Simulation summary

[DFT (PBEsol)] In2SnI4 (C2/m) (remark: doubtful): static dielectric constant κ = 20.4
[DFT (r2SCAN)] α-magnesium pyrophosphate: static dielectric constant κ = 6.5; vs experiment: static permittivity 6.1 (α, ceramic, microwave frequency)